| Formula | Symmetry | Case | Theory | Result |
|---|---|---|---|---|
| ScHfRuCo | F-43m | (110) surface, 8.9 Å film | r2SCAN+rVV10 | surface formation energy 2.5 J m-2 |
| CdZn2Se3 | P3m1 | In substituting for Cd, 1 in 4 | GGA-PBEsol | a-axis length 4.084 Å; c lattice constant 10.23 Å; ⟨d⟩ from the doped site to its 4 NNs 2.660 Å; per-atom volume change ΔV/V$_{0}$ 1.535 % |